DFT results

DFT (LDA) gives In3AgNa2S6 (space group C2/m) (remark: doubtful: it includes the strain energy of another functional's geometry) an energy of mixing from NaInS2 and AgInS2 in the R-3m structure of -1.129 meV/atom.